## Zr2Rh (Pnma)
r²SCAN results
mean net atomic charge of Zr from Bader analysis: 1.29 e
mean net atomic charge of Rh from Bader analysis: -2.58 e

## yttrium cobalt aluminum oxide (Y₂CoAlO₆) (P2₁/c, no. 14)
r2SCAN+U results
mean atoms-in-molecules (AIM) basin volume for Y: 11.7 Å³
mean atoms-in-molecules (AIM) basin volume for Co: 7.1 Å³
mean atoms-in-molecules (AIM) basin volume for Al: 3.1 Å³
mean atoms-in-molecules (AIM) basin volume for O: 11.4 Å³

## cesium sodium plutonium chloride (CsNa₂PuCl₆) (R3, no. 146)
r2SCAN+U results
formation energy: -2.3 eV atom⁻¹

## ordered NaBr₀.₇₅Cl₀.₂₅ (Pm-3m, no. 221)
r2SCAN+rVV10 shifted to the HSE06 gap results
direct absorption edge (α = 10 μm⁻¹): 6.45 eV
α at 589 nm (direct transitions only): 0.00 per μm
ideal solar cell efficiency for a 0.5 μm thick absorber with direct absorption only: 0.0 %